First-principles data

* the gas-phase ligand exchange ReF6 + AlI3 → ReF5I + AlFI2: transition-state theory with Eckart tunneling on PBE0-D3(BJ)//ωB97X-D3(BJ) (remark: not checked against measurements; overstated, as the saddle lies below the reactants; strong spin-orbit coupling is left out) log10(k∞/cm³ molecule⁻¹ s⁻¹) at 100 °C -16.6, log10(k∞/cm³ molecule⁻¹ s⁻¹) at 200 °C -16.4, log10(k∞/cm³ molecule⁻¹ s⁻¹) at 300 °C -16.2, log10(k∞/cm³ molecule⁻¹ s⁻¹) at 400 °C -16.1
* gas-phase silylation Ni(dmap)2 + Si2H6 → Ni(SiH3)(dmap) + SiH3OCH(CH2N(CH3)2)(CH3), dmap: 1-dimethylamino-2-propoxide: transition-state theory with Eckart tunneling on PW6B95-D3(BJ)//ωB97X-D3(BJ) (remark: not checked against measurements; part of the path wasn't followed, so the barrier may be higher; needs a change of spin, so may be far slower; another path, which needs no crossing of spins, may set the rate) decadic logarithm of the infinite-pressure rate coefficient in cm³ s⁻¹ molecule⁻¹ for the triplet route at 100 °C -16.9, decadic logarithm of the infinite-pressure rate coefficient in cm³ s⁻¹ molecule⁻¹ for the triplet route at 200 °C -16.5, decadic logarithm of the infinite-pressure rate coefficient in cm³ s⁻¹ molecule⁻¹ for the triplet route at 300 °C -16.2, decadic logarithm of the infinite-pressure rate coefficient in cm³ s⁻¹ molecule⁻¹ for the triplet route at 400 °C -15.9
* gas-phase abstraction reaction of SiH2Cl2 with GeH3 to give SiH2Cl and GeH3Cl: transition-state theory with Eckart tunneling on CCSD(T)//ωB97X-D3(BJ) (remark: this method's rates of abstraction were about tenfold off measurements; its basis overbinds saddles with such heavy atoms, so the barrier is probably too low) log10(k∞/cm³ molecule⁻¹ s⁻¹) at 100 °C -28.1, log10(k∞/cm³ molecule⁻¹ s⁻¹) at 200 °C -25.0, log10(k∞/cm³ molecule⁻¹ s⁻¹) at 300 °C -22.9, log10(k∞/cm³ molecule⁻¹ s⁻¹) at 400 °C -21.4
* gas-phase protolysis Ru(C2H5)Cp(CO)2 + PH3 → Ru(PH2)Cp(CO)2 + C2H6: transition-state theory with Eckart tunneling on r2SCAN-D4//ωB97X-D3(BJ) (remark: the same calculation in ωB97M-V missed its lab check on rates; part of the path wasn't followed, so the barrier may be higher) log10(k∞/cm³ molecule⁻¹ s⁻¹) at 100 °C -37.2, log10(k∞/cm³ molecule⁻¹ s⁻¹) at 200 °C -32.2, log10(k∞/cm³ molecule⁻¹ s⁻¹) at 300 °C -28.9, log10(k∞/cm³ molecule⁻¹ s⁻¹) at 400 °C -26.5
* gas-phase abstraction reaction of BBr3 with GeH3 to give BBr2 and GeH3Br: transition-state theory with Eckart tunneling on PBE0-D3(BJ)//ωB97X-D3(BJ) log10(k∞/cm³ molecule⁻¹ s⁻¹) at 100 °C -20.9, log10(k∞/cm³ molecule⁻¹ s⁻¹) at 200 °C -19.4, log10(k∞/cm³ molecule⁻¹ s⁻¹) at 300 °C -18.3, log10(k∞/cm³ molecule⁻¹ s⁻¹) at 400 °C -17.6
* vapor-phase conversion of ReF6 and SiH(CH3)3 into ReHF5 and SiF(CH3)3 by exchange of ligands: transition-state theory with Eckart tunneling on PW6B95-D3(BJ)//ωB97X-D3(BJ) (remark: not checked against measurements; part of the path wasn't followed, so the barrier may be higher; strong spin-orbit coupling is left out) log10(k∞/cm³ molecule⁻¹ s⁻¹) at 100 °C -19.1, log10(k∞/cm³ molecule⁻¹ s⁻¹) at 200 °C -18.2, log10(k∞/cm³ molecule⁻¹ s⁻¹) at 300 °C -17.6, log10(k∞/cm³ molecule⁻¹ s⁻¹) at 400 °C -17.1
* O + SiCl(CH3)3 → OH + SiCl(CH2)(CH3)2 (abstraction, gas phase): transition-state theory with Eckart tunneling on CCSD(T)//ωB97X-D3(BJ) (remark: this method's rates of abstraction were about tenfold off measurements) log10(k∞/cm³ molecule⁻¹ s⁻¹) at 100 °C -16.0, log10(k∞/cm³ molecule⁻¹ s⁻¹) at 200 °C -15.2, log10(k∞/cm³ molecule⁻¹ s⁻¹) at 300 °C -14.6, log10(k∞/cm³ molecule⁻¹ s⁻¹) at 400 °C -14.2
* the gas-phase ligand exchange HfF4 + SiH2I2 → HfF3I + SiH2FI: transition-state theory with Eckart tunneling on r2SCAN-D4//ωB97X-D3(BJ) (remark: not checked against measurements) log10(k∞/cm³ molecule⁻¹ s⁻¹) at 100 °C -19.3, log10(k∞/cm³ molecule⁻¹ s⁻¹) at 200 °C -18.3, log10(k∞/cm³ molecule⁻¹ s⁻¹) at 300 °C -17.6, log10(k∞/cm³ molecule⁻¹ s⁻¹) at 400 °C -17.1
* insertion channel of the gas-phase SiCl2 + Ti(CH3)Cl3 reaction leading to Ti(SiCl2CH3)Cl3: transition-state theory with Eckart tunneling on CCSD(T)//ωB97X-D3(BJ) (remark: the same calculation in ωB97M-V missed its lab check on rates; may be far slower at low pressure; its basis overbinds saddles with such heavy atoms, so the barrier is probably too low) log10(k∞/cm³ molecule⁻¹ s⁻¹) at 100 °C -15.2, log10(k∞/cm³ molecule⁻¹ s⁻¹) at 200 °C -15.1, log10(k∞/cm³ molecule⁻¹ s⁻¹) at 300 °C -15.0, log10(k∞/cm³ molecule⁻¹ s⁻¹) at 400 °C -14.9
* gas-phase protolysis Cu(P(CH3)3)Cp + HI → Cu(P(CH3)3)I + CpH: transition-state theory with Eckart tunneling on ωB97M-V//ωB97X-D3(BJ) (remark: this method missed its lab check on rates) log10(k∞/cm³ molecule⁻¹ s⁻¹) at 100 °C -15.9, log10(k∞/cm³ molecule⁻¹ s⁻¹) at 200 °C -15.5, log10(k∞/cm³ molecule⁻¹ s⁻¹) at 300 °C -15.2, log10(k∞/cm³ molecule⁻¹ s⁻¹) at 400 °C -15.0
* the gas-phase abstraction Ru(cod)(CO)3 + NH2 → Ru(cyclo[CH2CH2CHCHCH2CHCHCH])(CO)3 + NH3, cod: 1,5-cyclooctadiene: transition-state theory with Eckart tunneling on PW6B95-D3(BJ)//ωB97X-D3(BJ) (remark: not checked against measurements) log10(k∞/cm³ molecule⁻¹ s⁻¹) at 100 °C -13.7, log10(k∞/cm³ molecule⁻¹ s⁻¹) at 200 °C -13.6, log10(k∞/cm³ molecule⁻¹ s⁻¹) at 300 °C -13.5, log10(k∞/cm³ molecule⁻¹ s⁻¹) at 400 °C -13.4
* gas-phase formation of Ta(HCOO)(CH3)2Cl2 and CH4 from Ta(CH3)3Cl2 and HCOOH by protonolysis: transition-state theory with Eckart tunneling on ωB97M-V//ωB97X-D3(BJ) (remark: this method missed its lab check on rates) log10(k∞/cm³ molecule⁻¹ s⁻¹) at 100 °C -17.1, log10(k∞/cm³ molecule⁻¹ s⁻¹) at 200 °C -16.8, log10(k∞/cm³ molecule⁻¹ s⁻¹) at 300 °C -16.5, log10(k∞/cm³ molecule⁻¹ s⁻¹) at 400 °C -16.3
* the gas-phase insertion WH2Cp2 + SiF2 → WH(SiHF2)Cp2: transition-state theory with Eckart tunneling on r2SCAN-D4//ωB97X-D3(BJ) (remark: the same calculation in ωB97M-V missed its lab check on rates; may be far slower at low pressure) log10(k∞/cm³ molecule⁻¹ s⁻¹) at 100 °C -24.1, log10(k∞/cm³ molecule⁻¹ s⁻¹) at 200 °C -22.2, log10(k∞/cm³ molecule⁻¹ s⁻¹) at 300 °C -20.9, log10(k∞/cm³ molecule⁻¹ s⁻¹) at 400 °C -19.9
* the gas-phase protolysis RhCl3F3 + HCl → RhCl4F2 + HF: transition-state theory with Eckart tunneling on r2SCAN-D4//ωB97X-D3(BJ) (remark: the same calculation in ωB97M-V missed its lab check on rates; a ground state's spin is unsure; a species has a lower, rearranged form; overstated, as the saddle lies below the reactants) log10(k∞/cm³ molecule⁻¹ s⁻¹) at 100 °C -16.4, log10(k∞/cm³ molecule⁻¹ s⁻¹) at 200 °C -15.6, log10(k∞/cm³ molecule⁻¹ s⁻¹) at 300 °C -15.1, log10(k∞/cm³ molecule⁻¹ s⁻¹) at 400 °C -14.7
* gas-phase formation of Nb(CH3O)(CH3)2Cl2 and CH4 from Nb(CH3)3Cl2 and CH3OH by protonolysis: transition-state theory with Eckart tunneling on ωB97M-V//ωB97X-D3(BJ) (remark: this method missed its lab check on rates) log10(k∞/cm³ molecule⁻¹ s⁻¹) at 100 °C -19.7, log10(k∞/cm³ molecule⁻¹ s⁻¹) at 200 °C -18.7, log10(k∞/cm³ molecule⁻¹ s⁻¹) at 300 °C -18.0, log10(k∞/cm³ molecule⁻¹ s⁻¹) at 400 °C -17.5
* the gas-phase abstraction MoHCp(CO)3 + Cl → MoCp(CO)3 + HCl: transition-state theory with Eckart tunneling on PW6B95-D3(BJ)//ωB97X-D3(BJ) (remark: not checked against measurements; in ωB97M-V at 300 °C it's limited by collisions, so only an upper bound; overstated, as the saddle lies below the reactants) log10(k∞/cm³ molecule⁻¹ s⁻¹) at 100 °C -9.4, log10(k∞/cm³ molecule⁻¹ s⁻¹) at 200 °C -9.4, log10(k∞/cm³ molecule⁻¹ s⁻¹) at 300 °C -9.3, log10(k∞/cm³ molecule⁻¹ s⁻¹) at 400 °C -9.3
* the gas-phase protolysis Pt(acac)2 + (CH3)3CNH2 → Pt((CH3)3CNH)(acac) + Hacac, Hacac: acetylacetone (enol), acac: acetylacetonate: transition-state theory with Eckart tunneling on ωB97M-V//ωB97X-D3(BJ) (remark: this method missed its lab check on rates) log10(k∞/cm³ molecule⁻¹ s⁻¹) at 100 °C -28.9, log10(k∞/cm³ molecule⁻¹ s⁻¹) at 200 °C -24.9, log10(k∞/cm³ molecule⁻¹ s⁻¹) at 300 °C -23.1, log10(k∞/cm³ molecule⁻¹ s⁻¹) at 400 °C -21.9
* vapor-phase conversion of MoH3Cl2 and SiH4 into MoH4Cl and SiH3Cl by exchange of ligands: transition-state theory with Eckart tunneling on CCSD(T)//ωB97X-D3(BJ) (remark: not checked against measurements; a lower saddle may exist; its basis overbinds saddles with such heavy atoms, so the barrier is probably too low) log10(k∞/cm³ molecule⁻¹ s⁻¹) at 100 °C -21.9, log10(k∞/cm³ molecule⁻¹ s⁻¹) at 200 °C -20.1, log10(k∞/cm³ molecule⁻¹ s⁻¹) at 300 °C -18.8, log10(k∞/cm³ molecule⁻¹ s⁻¹) at 400 °C -17.9
* vapor-phase conversion of TaF5 and SiCl(CH3)3 into TaClF4 and SiF(CH3)3 by exchange of ligands: transition-state theory with Eckart tunneling on PW6B95-D3(BJ)//ωB97X-D3(BJ) (remark: not checked against measurements) log10(k∞/cm³ molecule⁻¹ s⁻¹) at 100 °C -18.8, log10(k∞/cm³ molecule⁻¹ s⁻¹) at 200 °C -17.9, log10(k∞/cm³ molecule⁻¹ s⁻¹) at 300 °C -17.4, log10(k∞/cm³ molecule⁻¹ s⁻¹) at 400 °C -17.0
* gas-phase abstraction Co(EtCp)2 + H → Co(cyclo[C(CH2CH2)CHCHCHCH])(EtCp) + H2: transition-state theory with Eckart tunneling on PBE0-D3(BJ)//ωB97X-D3(BJ) (remark: not checked against measurements) log10(k∞/cm³ molecule⁻¹ s⁻¹) at 100 °C -14.4, log10(k∞/cm³ molecule⁻¹ s⁻¹) at 200 °C -13.6, log10(k∞/cm³ molecule⁻¹ s⁻¹) at 300 °C -13.1, log10(k∞/cm³ molecule⁻¹ s⁻¹) at 400 °C -12.7
* the gas-phase abstraction SiH(N(CH3)2)3 + CH3 → SiH(N(CH2)(CH3))(N(CH3)2)2 + CH4: transition-state theory with Eckart tunneling on PBE0-D3(BJ)//ωB97X-D3(BJ) log10(k∞/cm³ molecule⁻¹ s⁻¹) at 100 °C -15.3, log10(k∞/cm³ molecule⁻¹ s⁻¹) at 200 °C -14.9, log10(k∞/cm³ molecule⁻¹ s⁻¹) at 300 °C -14.6, log10(k∞/cm³ molecule⁻¹ s⁻¹) at 400 °C -14.3
* gas-phase formation of Ti(OH)3Cl and HCl from Ti(OH)2Cl2 and H2O by protonolysis: transition-state theory with Eckart tunneling on PBE0-D3(BJ)//ωB97X-D3(BJ) (remark: the same calculation in ωB97M-V missed its lab check on rates) log10(k∞/cm³ molecule⁻¹ s⁻¹) at 100 °C -17.0, log10(k∞/cm³ molecule⁻¹ s⁻¹) at 200 °C -16.2, log10(k∞/cm³ molecule⁻¹ s⁻¹) at 300 °C -15.7, log10(k∞/cm³ molecule⁻¹ s⁻¹) at 400 °C -15.3
* the gas-phase protolysis PtCl2(CO)2 + (CH3)2NNH2 → Pt(CH3N(CH3)NH)Cl(CO)2 + HCl: transition-state theory with Eckart tunneling on ωB97M-V//ωB97X-D3(BJ) (remark: this method missed its lab check on rates) log10(k∞/cm³ molecule⁻¹ s⁻¹) at 100 °C -36.1, log10(k∞/cm³ molecule⁻¹ s⁻¹) at 200 °C -31.8, log10(k∞/cm³ molecule⁻¹ s⁻¹) at 300 °C -29.0, log10(k∞/cm³ molecule⁻¹ s⁻¹) at 400 °C -26.9
* gas-phase formation of SiCl2(OCH3)2 and HCl from SiCl3OCH3 and CH3OH by protonolysis: transition-state theory with Eckart tunneling on CCSD(T)//ωB97X-D3(BJ) (remark: the same calculation in ωB97M-V missed its lab check on rates) log10(k∞/cm³ molecule⁻¹ s⁻¹) at 100 °C -24.3, log10(k∞/cm³ molecule⁻¹ s⁻¹) at 200 °C -22.4, log10(k∞/cm³ molecule⁻¹ s⁻¹) at 300 °C -21.1, log10(k∞/cm³ molecule⁻¹ s⁻¹) at 400 °C -20.1